Simulation summary

| Crystal | Space group | Case | observed | Method | Remark | Result |
|---|---|---|---|---|---|---|
| rhombohedral CrGaO₃ | R32 | neutral Fᵢ defect, 40-atom supercell | - | PBE | - | total magnetic moment per cell 1 Bohr magnetons; maximum local spin moment 2.581 Bohr magnetons |
| hexagonal ordered Hf₀.₅Zr₀.₅N | P6̄m2 | Zr-site vanadium, 1/9 substitution | - | r²SCAN | - | substitution energy 2.19 eV |
| rhombohedral Sn₃GeSi₄C₈ | R3m | - | - | PBEsol | - | hole effective mass (harmonic mean over directions) 0.455 m_e; mixing enthalpy with respect to R3m SnSiC₂ and R3m GeSiC₂ 14.98 meV per atom |
| cubic TaFeBi | F4̄3m | - | - | PBEsol | - | theoretical band gap 0.94 eV |
| PbFCl-type calcium hydride bromide | - | freestanding sheet, 2-layer-thick film | - | PBE+D3(BJ) | - | cleavage energy E_cl 0.33 J m-2 |
| WMo2C3 | P-6m2 | Cr substituting for W, 1 in 4 | - | MACE-MPA-0 (machine-learned potential) | - | substitution energy 0.57 eV |
| trigonal WMo₃S₄Te₄ | P3m1 | Se_S defect (site 3 of 4), 1/16 substitution | - | r²SCAN | doubtful: it includes the strain energy of another functional's geometry | substitution energy 0.21 eV |
| orthorhombic ScGaO₃ | Pnma | - | - | PBE | - | average volume per atom 10.4 Å3/atom |
| trigonal Sn₄S₄Se₃Te | P3m1 | - | - | LDA | - | DOS within ~0.4 eV of E_F 0.172 states/eV per atom |
| orthorhombic GaB₂N₃ | Imm2 | - | - | PBEsol | - | theoretical maximum gap around the Fermi energy 2.781 eV; theoretical energy separation between the highest filled and lowest empty states 2.781 eV |
| double perovskite strontium magnesium tungstate | I4/m | (100)-oriented surface, 8.2 Å thick film | - | LDA | - | IP 5.72 eV |
| orthorhombic ordered AlP₀.₅As₀.₅ | Pmn2₁ | neutral V_Al defect (next to 3 As and 1 P), 32-site supercell, all Δμ = 0 relative to the elemental phases | - | r²SCAN | doubtful: it includes the strain energy of another functional's geometry | ΔE_f 4.90 eV |
| germanium disulphide-II | - | - | a = 5.48, c = 9.14 Å (II); GeS2 (phase not stated): density 2.94 g/cm³ (287 K) | PBEsol | - | theoretical density 3.242 g cm⁻³; average nearest-neighbor distance 2.229 Å; length of lattice vector a 5.576 Å; c 9.011 Å; average distance d_avg from S to the 2 nearest atoms 2.229 Å |
| L12 Ni₃Pt | - | - | - | SevenNet-0 (machine-learned potential) | - | average volume per atom 12.1 Å3/atom |
| monoclinic SnSi₄C₃Ge₂ | Cm | neutral Sn_Si defect (site 3 of 4), 30-site supercell, all Δμ = 0 relative to the elemental phases | - | PBEsol | - | ΔE_f 0.07 eV |
| WMoS4 | Pmma | sheet, 2 layers | - | HSE06@PBE | - | IP 5.56 eV |
| cubic nickel disilicide | Fm3̄m | - | - | SCAN | - | theoretical band gap 0.00 eV |
| orthorhombic MoReS₂Te₂ | Imm2 | (110)-oriented surface, 10.0 Å thick film | - | PBEsol | - | surface formation energy 0.59 J m-2 |
| tetragonal TiNbCuAl₅ | P4/mmm | neutral Al_Ti defect, 32-atom supercell | - | PBEsol | - | DOS within ~0.4 eV of E_F 0.533 states/eV per atom |
| cubic palladium | Fm3̄m | - | - | PW91 | - | DOS within ~0.2 eV of E_F 2.117 states/eV per atom; Fermi velocity averaged over the Fermi surface 2.937 10⁵ m/s |
| BAs | P63/mmc | sheet, 3 layers | bulk BAs (zincblende, F-43m): band gap 1.82 eV | HSE06 | - | theoretical band gap 0.40 eV |
| A15 Nb₃Pb | - | neutral Nb_Pb defect, Pb-rich limit, 32-atom supercell | - | PBE | - | ΔE_f -1.13 eV |
| BaSrZrTiO6 | Pmmm | - | - | MACE-MPA-0 (machine-learned potential) | - | G_VRH 89.08 GPa; aggregate Young's modulus Y (VRH) 224.8 GPa; highest zone-center phonon frequency of the computed cell 744.2 cm-1; ν_H 0.262; longitudinal wave velocity of the polycrystalline aggregate 7.080 km s⁻¹; transverse acoustic velocity v_T in polycrystalline form 4.021 km s⁻¹ |
| triclinic ordered Ga₀.₅Al₀.₅As | P1 | - | - | r²SCAN | - | length of lattice vector a 4.012 Å; lattice constant b 6.944 Å; c 6.948 Å |